Computed values

## In3PAs2 (space group Pmm2)
DFT (r2SCAN) results
lowest ω_opt(Γ) (< 0 if imaginary): 42.44 cm-1

## Ga4Br7 (space group R-3m)
PET-MAD-S 1.6 (machine-learned potential) results
lowest ω_opt(Γ) (< 0 if imaginary): -32.41 cm-1

## barium bismuth hafnium oxide (BaBi2HfO6) (space group R32)
MACE-MPA-0 (machine-learned potential) results
lowest ω_opt(Γ) (< 0 if imaginary): -246.4 cm-1

## rhombohedral lanthanum gallate (space group R-3c), +1.5% biaxial strain in the (0001) plane
PET-OMAD-S (machine-learned potential) results
lowest ω_opt(Γ) (< 0 if imaginary): 46.35 cm-1

## Li3Al2Bi2 (space group C2/m)
SevenNet-0 (machine-learned potential) results
lowest ω_opt(Γ) (< 0 if imaginary): -128.2 cm-1

## thenardite (sodium sulphate) (space group Fddd)
DFT (r2SCAN) results
lowest ω_opt(Γ) (< 0 if imaginary): 83.60 cm-1

## defect chalcopyrite cadmium thioaluminate (space group I-4), at 2 GPa
DFT-PBEsol results
lowest ω_opt(Γ) (< 0 if imaginary): 87.94 cm-1
direction-averaged optical dielectric constant: 5.474
directionally averaged long-wavelength refractive index: 2.340
birefringence (n_e − n_o): -0.027

## Cu2PbGeS4 (space group I-4), +2.4% biaxial strain in the (001) plane
DFT (r2SCAN) results
lowest ω_opt(Γ) (< 0 if imaginary): 41.89 cm-1

## scandium indium nitride (Sc2InN3) (space group Immm)
DFT-PBEsol results
lowest ω_opt(Γ) (< 0 if imaginary): 135.3 cm-1
direction-averaged optical dielectric constant: 9.528
directionally averaged long-wavelength refractive index: 3.087

## θ-tantalum mononitride, +0.8% uniaxial strain along [1-100]
MACE-MPA-0 (machine-learned potential) results
lowest ω_opt(Γ) (< 0 if imaginary): 417.8 cm-1

## hexagonal zinc sulphide
revPBE+D3 results
lowest ω_opt(Γ) (< 0 if imaginary): 53.84 cm-1

## Ti-In compound TiIn (space group P4/mmm)
MS2 results
lowest ω_opt(Γ) (< 0 if imaginary): 116.4 cm-1

## Al2AsSb (space group R3m)
DFT-PBE results
lowest ω_opt(Γ) (< 0 if imaginary): 60.23 cm-1

## LiBiO3 (lithium bismuthate) (space group R-3), on the lattice of LiNbO3
SevenNet-0+D3(BJ) (machine-learned potential) results
lowest ω_opt(Γ) (< 0 if imaginary): 93.26 cm-1

## tin silicide (SnSi9) (space group I-4m2)
GFN1-xTB (tight binding) results
lowest ω_opt(Γ) (< 0 if imaginary): 54.59 cm-1

## Ru3Ge (space group Pm-3m)
PET-OMat-S (machine-learned potential) results
lowest ω_opt(Γ) (< 0 if imaginary): -87.44 cm-1

## Al2SeS (space group Pmn21), +1% uniaxial strain along [001], other dimensions held
DFT-PBE results
lowest ω_opt(Γ) (< 0 if imaginary): 63.30 cm-1
direction-averaged optical dielectric constant: 6.206

## NbMo2CrN4 (space group P2/m)
MACE-MPA-0 (machine-learned potential) results
lowest ω_opt(Γ) (< 0 if imaginary): -61.91 cm-1

## InAlPSb (space group R3m)
DFT-PBEsol results
lowest ω_opt(Γ) (< 0 if imaginary): 49.34 cm-1

## SnGeSe4, sheet, -1.2% biaxial strain in its plane
PET-OMAD-S (machine-learned potential) results
lowest ω_opt(Γ) (< 0 if imaginary): 63.33 cm-1

## zirconium tantalum carbide (ZrTa5C6) (space group P-3m1)
PET-OMat-S (machine-learned potential) results
lowest ω_opt(Γ) (< 0 if imaginary): 71.78 cm-1

## SbInSe2Te, two-dimensional (2D) nanosheet
DFT-PBE results
lowest ω_opt(Γ) (< 0 if imaginary): 16.96 cm-1

## KCNTe (space group Pbcm)
PET-OMAD-S (machine-learned potential) results
lowest ω_opt(Γ) (< 0 if imaginary): 42.28 cm-1

## thallium bismuth fluoride (Tl3BiF6) (space group Fm-3m)
SevenNet-l3i5 (machine-learned potential) results
lowest ω_opt(Γ) (< 0 if imaginary): -96.40 cm-1